TiS (P63/mmc), +3% uniaxial strain along [11-20], other dimensions held by LAK → density of states within about 0.2 eV of the Fermi energy 0.669 states/eV per atom, strain-induced change in total energy 7.081 meV atom⁻¹, stress along the uniaxial loading direction (positive for tension) 5.182 GPa
anatase TiO2, -1.2% equibiaxial strain in (001) by DFT (PBE) → calculated smallest direct gap 2.487 eV [experimental value: unstrained TiO2 (anatase, I41/amd): smallest direct gap 3.5 eV]